Calculated properties

La3SbO3 in C2/m, holes | r2SCAN with spin–orbit coupling (remark: The undoped crystal's own electrons and holes change the coefficient by 10 μV/K or more up to 10¹⁸ per cm³ at 900 K, and the second set's often at heavier doping and lower temperature too. Those values hang on the gap, and on giving electrons and holes the same relaxation time. r2SCAN usually makes a gap too narrow. HSE06 gives these bands a gap of 1.26 eV) | peak τ-scaled power factor σS²/τ at room temperature: 22 ×10¹⁰ W/(m K² s) | peak τ-scaled power factor σS²/τ at 600 K: 48 ×10¹⁰ W/(m K² s) | peak τ-scaled power factor σS²/τ at 900 K: 62 ×10¹⁰ W/(m K² s)
KNiIO$_{6}$ in P312, hole carriers | r2SCAN with spin–orbit coupling (remark: The holes are so heavy that they may hop rather than move in bands, which the calculation assumes) | peak τ-scaled power factor σS²/τ at room temperature: 8.9 ×10¹⁰ W/(m K² s) | peak τ-scaled power factor σS²/τ at 600 K: 11 ×10¹⁰ W/(m K² s) | peak τ-scaled power factor σS²/τ at 900 K: 11 ×10¹⁰ W/(m K² s)
HfP$_{2}$ in Pnma, hole carriers | r2SCAN with spin–orbit coupling (remark: The undoped crystal's own electrons and holes change the coefficient by 10 μV/K or more up to 10²¹ per cm³ at 300 K, up to 10²¹ at 600 K and up to 10²¹ at 900 K, and the second set's often at heavier doping and lower temperature too. Those values, of which some even have their sign reversed, hang on the overlap, and on giving electrons and holes the same relaxation time. r2SCAN can close a real gap. HSE06 gives these bands no gap) | peak τ-scaled power factor σS²/τ at room temperature: 0.011 ×10¹⁰ W/(m K² s) | peak τ-scaled power factor σS²/τ at 600 K: 0.19 ×10¹⁰ W/(m K² s) | peak τ-scaled power factor σS²/τ at 900 K: 0.56 ×10¹⁰ W/(m K² s)
Ba2UO2(PO4)2 in P-1, electrons | r2SCAN with spin–orbit coupling (remark: The electrons are so heavy that they may hop rather than move in bands, which the calculation assumes) | peak τ-scaled power factor σS²/τ at room temperature: 0.24 ×10¹⁰ W/(m K² s) | peak τ-scaled power factor σS²/τ at 600 K: 0.13 ×10¹⁰ W/(m K² s) | peak τ-scaled power factor σS²/τ at 900 K: 0.094 ×10¹⁰ W/(m K² s)
YSc$_{3}$(BO$_{3}$)$_{4}$ in P-1, conduction-band electrons | r2SCAN with spin–orbit coupling | peak τ-scaled power factor σS²/τ at room temperature: 11 ×10¹⁰ W/(m K² s) | peak τ-scaled power factor σS²/τ at 600 K: 22 ×10¹⁰ W/(m K² s) | peak τ-scaled power factor σS²/τ at 900 K: 26 ×10¹⁰ W/(m K² s)
NaLiS in P4/nmm, electrons | HSE06 with spin–orbit coupling | peak thermoelectric power factor per relaxation time at 900 K for a thermopower magnitude of 100 μV/K or more: 12 ×10¹⁰ W/(m K² s)
Ag2ZnSiS4 in Pmn21, holes | HSE06 with spin–orbit coupling | peak τ-scaled power factor σS²/τ at room temperature: 9.6 ×10¹⁰ W/(m K² s) | peak τ-scaled power factor σS²/τ at 600 K: 24 ×10¹⁰ W/(m K² s) | peak τ-scaled power factor σS²/τ at 900 K: 33 ×10¹⁰ W/(m K² s)
LaAsO3 in P21/m, holes | HSE06 with spin–orbit coupling | peak τ-scaled power factor σS²/τ at room temperature: 19 ×10¹⁰ W/(m K² s) | peak τ-scaled power factor σS²/τ at 600 K: 39 ×10¹⁰ W/(m K² s) | peak τ-scaled power factor σS²/τ at 900 K: 53 ×10¹⁰ W/(m K² s)
SrS$_{2}$ in I4/mcm, conduction-band electrons | HSE06 with spin–orbit coupling | peak τ-scaled power factor σS²/τ at room temperature: 22 ×10¹⁰ W/(m K² s) | peak τ-scaled power factor σS²/τ at 600 K: 70 ×10¹⁰ W/(m K² s) | peak τ-scaled power factor σS²/τ at 900 K: 120 ×10¹⁰ W/(m K² s)
Ba$_{2}$WO$_{5}$ in Pnma, hole carriers | r2SCAN with spin–orbit coupling (remark: The holes are so heavy that they may hop rather than move in bands, which the calculation assumes) | peak τ-scaled power factor σS²/τ at room temperature: 10 ×10¹⁰ W/(m K² s) | peak τ-scaled power factor σS²/τ at 600 K: 12 ×10¹⁰ W/(m K² s) | peak τ-scaled power factor σS²/τ at 900 K: 12 ×10¹⁰ W/(m K² s)
CaBiO$_{3}$ in R3, hole carriers | r2SCAN with spin–orbit coupling (remark: The holes are so heavy that they may hop rather than move in bands, which the calculation assumes) | peak τ-scaled power factor σS²/τ at room temperature: 10 ×10¹⁰ W/(m K² s) | peak τ-scaled power factor σS²/τ at 600 K: 11 ×10¹⁰ W/(m K² s) | peak τ-scaled power factor σS²/τ at 900 K: 10 ×10¹⁰ W/(m K² s)
AsTeSe2 in P1, electrons | r2SCAN with spin–orbit coupling (remark: The undoped crystal's own electrons and holes change the coefficient by 10 μV/K or more up to 10¹⁸ per cm³ at 900 K, and the second set's often at heavier doping and lower temperature too. Those values hang on the gap, and on giving electrons and holes the same relaxation time. r2SCAN usually makes a gap too narrow. HSE06 gives these bands a gap of 1.35 eV) | peak τ-scaled power factor σS²/τ at room temperature: 7.8 ×10¹⁰ W/(m K² s) | peak τ-scaled power factor σS²/τ at 600 K: 23 ×10¹⁰ W/(m K² s) | peak τ-scaled power factor σS²/τ at 900 K: 39 ×10¹⁰ W/(m K² s)
Ge$_{7}$Si$_{25}$ in P1, conduction-band electrons | r2SCAN with spin–orbit coupling (remark: The undoped crystal's own electrons and holes change the coefficient by 10 μV/K or more up to 10¹⁹ per cm³ at 900 K, and the second set's often at heavier doping and lower temperature too. Those values hang on the gap, and on giving electrons and holes the same relaxation time. r2SCAN usually makes a gap too narrow. HSE06 gives these bands a gap of 1.04 eV) | peak τ-scaled power factor σS²/τ at room temperature: 16 ×10¹⁰ W/(m K² s) | peak τ-scaled power factor σS²/τ at 600 K: 41 ×10¹⁰ W/(m K² s) | peak τ-scaled power factor σS²/τ at 900 K: 68 ×10¹⁰ W/(m K² s)
In$_{7}$Te$_{10}$ in R32, conduction-band electrons | r2SCAN with spin–orbit coupling (remark: The undoped crystal's own electrons and holes change the coefficient by 10 μV/K or more up to 10¹⁸ per cm³ at 900 K, and the second set's often at heavier doping and lower temperature too. Those values hang on the gap, and on giving electrons and holes the same relaxation time. r2SCAN usually makes a gap too narrow. In the DFT code and without spin-orbit coupling, HSE06 gives these bands a gap of 1.72 eV) | peak τ-scaled power factor σS²/τ at room temperature: 11 ×10¹⁰ W/(m K² s) | peak τ-scaled power factor σS²/τ at 600 K: 14 ×10¹⁰ W/(m K² s) | peak τ-scaled power factor σS²/τ at 900 K: 14 ×10¹⁰ W/(m K² s)
defect chalcopyrite CdIn2Te4 in I-4, electrons | r2SCAN with spin–orbit coupling | peak thermoelectric power factor per relaxation time at room temperature for a thermopower magnitude of 100 μV/K or more: 1.4 ×10¹⁰ W/(m K² s) | peak thermoelectric power factor per relaxation time at 600 K for a thermopower magnitude of 100 μV/K or more: 26 ×10¹⁰ W/(m K² s)
Bi2O2(TeO3) in Aem2, holes | r2SCAN with spin–orbit coupling | peak τ-scaled power factor σS²/τ at room temperature: 5.1 ×10¹⁰ W/(m K² s) | peak τ-scaled power factor σS²/τ at 600 K: 7.6 ×10¹⁰ W/(m K² s) | peak τ-scaled power factor σS²/τ at 900 K: 8.3 ×10¹⁰ W/(m K² s)
Ta$_{2}$O$_{5}$ in Pmma, conduction-band electrons | HSE06 with spin–orbit coupling | peak τ-scaled power factor σS²/τ at room temperature: 7.2 ×10¹⁰ W/(m K² s) | peak τ-scaled power factor σS²/τ at 600 K: 23 ×10¹⁰ W/(m K² s) | peak τ-scaled power factor σS²/τ at 900 K: 43 ×10¹⁰ W/(m K² s)
NaAlF$_{4}$ in Cmcm, conduction-band electrons | r2SCAN with spin–orbit coupling | peak τ-scaled power factor σS²/τ at room temperature: 3.2 ×10¹⁰ W/(m K² s) | peak τ-scaled power factor σS²/τ at 600 K: 9.0 ×10¹⁰ W/(m K² s) | peak τ-scaled power factor σS²/τ at 900 K: 16 ×10¹⁰ W/(m K² s)
Zn$_{2}$Ge$_{2}$AsP$_{3}$ in C2, hole carriers | HSE06 with spin–orbit coupling | peak τ-scaled power factor σS²/τ at room temperature: 12 ×10¹⁰ W/(m K² s) | peak τ-scaled power factor σS²/τ at 600 K: 39 ×10¹⁰ W/(m K² s) | peak τ-scaled power factor σS²/τ at 900 K: 72 ×10¹⁰ W/(m K² s)
BaYCuSeS$_{2}$ in Cmcm, conduction-band electrons | r2SCAN with spin–orbit coupling | peak τ-scaled power factor σS²/τ at room temperature: 4.2 ×10¹⁰ W/(m K² s) | peak τ-scaled power factor σS²/τ at 600 K: 11 ×10¹⁰ W/(m K² s) | peak τ-scaled power factor σS²/τ at 900 K: 20 ×10¹⁰ W/(m K² s)
chalcopyrite CdSnAs$_{2}$, hole carriers | r2SCAN with spin–orbit coupling (remark: The undoped crystal's own electrons and holes change the coefficient by 10 μV/K or more up to 10¹⁹ per cm³ at 300 K, up to 10¹⁹ at 600 K and up to 10²⁰ at 900 K, and the second set's often at heavier doping and lower temperature too. Those values, of which some even have their sign reversed, hang on the gap, and on giving electrons and holes the same relaxation time. r2SCAN usually makes a gap too narrow. HSE06 gives these bands a gap of 0.25 eV) | peak thermoelectric power factor per relaxation time at room temperature for a thermopower magnitude of 100 μV/K or more: 5.9 ×10¹⁰ W/(m K² s) | peak thermoelectric power factor per relaxation time at 600 K for a thermopower magnitude of 100 μV/K or more: 27 ×10¹⁰ W/(m K² s)
Cu$_{2}$HgSiTeS$_{3}$ in Cm, conduction-band electrons | r2SCAN with spin–orbit coupling (remark: The undoped crystal's own electrons and holes change the coefficient by 10 μV/K or more up to 10¹⁸ per cm³ at 600 K and up to 10¹⁹ at 900 K, and the second set's often at heavier doping and lower temperature too. Those values hang on the gap, and on giving electrons and holes the same relaxation time. r2SCAN usually makes a gap too narrow. HSE06 gives these bands a gap of 1.21 eV) | peak τ-scaled power factor σS²/τ at room temperature: 3.8 ×10¹⁰ W/(m K² s) | peak τ-scaled power factor σS²/τ at 600 K: 13 ×10¹⁰ W/(m K² s) | peak τ-scaled power factor σS²/τ at 900 K: 26 ×10¹⁰ W/(m K² s)
Li$_{2}$Nb$_{4}$O$_{11}$ in C2/m, conduction-band electrons | r2SCAN with spin–orbit coupling | peak τ-scaled power factor σS²/τ at room temperature: 8.5 ×10¹⁰ W/(m K² s) | peak τ-scaled power factor σS²/τ at 600 K: 15 ×10¹⁰ W/(m K² s) | peak τ-scaled power factor σS²/τ at 900 K: 19 ×10¹⁰ W/(m K² s)
SbSe in Imm2, electrons | HSE06 with spin–orbit coupling | peak τ-scaled power factor σS²/τ at room temperature: 21 ×10¹⁰ W/(m K² s) | peak τ-scaled power factor σS²/τ at 600 K: 55 ×10¹⁰ W/(m K² s) | peak τ-scaled power factor σS²/τ at 900 K: 89 ×10¹⁰ W/(m K² s)
Mg5SeS4 in I4/mmm, holes | HSE06 with spin–orbit coupling | peak τ-scaled power factor σS²/τ at room temperature: 11 ×10¹⁰ W/(m K² s) | peak τ-scaled power factor σS²/τ at 600 K: 33 ×10¹⁰ W/(m K² s) | peak τ-scaled power factor σS²/τ at 900 K: 56 ×10¹⁰ W/(m K² s)
CaIr$_{2}$Ge$_{2}$ in I4/mmm, conduction-band electrons | r2SCAN with spin–orbit coupling (remark: The undoped crystal's own electrons and holes change the coefficient by 10 μV/K or more up to 10²¹ per cm³ at 300 K, up to 10²¹ at 600 K and up to 10²¹ at 900 K, and the second set's often at heavier doping and lower temperature too. Those values hang on the overlap, and on giving electrons and holes the same relaxation time) | peak τ-scaled power factor σS²/τ at room temperature: 0.016 ×10¹⁰ W/(m K² s) | peak τ-scaled power factor σS²/τ at 600 K: 0.078 ×10¹⁰ W/(m K² s) | peak τ-scaled power factor σS²/τ at 900 K: 0.20 ×10¹⁰ W/(m K² s)
Er$_{2}$MgGe$_{2}$ in P4/mbm, hole carriers | DFT-HSE06 | peak τ-scaled power factor σS²/τ at room temperature: 0.0074 ×10¹⁰ W/(m K² s) | peak τ-scaled power factor σS²/τ at 600 K: 0.059 ×10¹⁰ W/(m K² s) | peak τ-scaled power factor σS²/τ at 900 K: 0.21 ×10¹⁰ W/(m K² s)
Na$_{3}$BiO$_{3}$ in I-43m, hole carriers | r2SCAN with spin–orbit coupling (remark: The holes are so heavy that they may hop rather than move in bands, which the calculation assumes) | peak τ-scaled power factor σS²/τ at room temperature: 9.4 ×10¹⁰ W/(m K² s) | peak τ-scaled power factor σS²/τ at 600 K: 9.2 ×10¹⁰ W/(m K² s) | peak τ-scaled power factor σS²/τ at 900 K: 7.8 ×10¹⁰ W/(m K² s)
CuAlTeSe in I2$_{1}$2$_{1}$2$_{1}$, hole carriers | r2SCAN with spin–orbit coupling (remark: The undoped crystal's own electrons and holes change the coefficient by 10 μV/K or more up to 10¹⁸ per cm³ at 900 K, and the second set's often at heavier doping and lower temperature too. Those values hang on the gap, and on giving electrons and holes the same relaxation time. r2SCAN usually makes a gap too narrow. HSE06 gives these bands a gap of 1.70 eV) | peak thermoelectric power factor per relaxation time at room temperature for a thermopower magnitude of 100 μV/K or more: 8.1 ×10¹⁰ W/(m K² s)
Mg2PN3 in Cmc21, electrons | r2SCAN with spin–orbit coupling | peak τ-scaled power factor σS²/τ at room temperature: 11 ×10¹⁰ W/(m K² s) | peak τ-scaled power factor σS²/τ at 600 K: 37 ×10¹⁰ W/(m K² s) | peak τ-scaled power factor σS²/τ at 900 K: 65 ×10¹⁰ W/(m K² s)
Ge(SO$_{3}$)$_{2}$ in P2$_{1}$/c, conduction-band electrons | r2SCAN with spin–orbit coupling | peak τ-scaled power factor σS²/τ at room temperature: 3.4 ×10¹⁰ W/(m K² s) | peak τ-scaled power factor σS²/τ at 600 K: 9.4 ×10¹⁰ W/(m K² s) | peak τ-scaled power factor σS²/τ at 900 K: 17 ×10¹⁰ W/(m K² s)
Na$_{2}$CaP$_{4}$O$_{12}$ in P4/nbm, conduction-band electrons | r2SCAN with spin–orbit coupling | peak τ-scaled power factor σS²/τ at room temperature: 3.0 ×10¹⁰ W/(m K² s) | peak τ-scaled power factor σS²/τ at 600 K: 8.3 ×10¹⁰ W/(m K² s) | peak τ-scaled power factor σS²/τ at 900 K: 16 ×10¹⁰ W/(m K² s)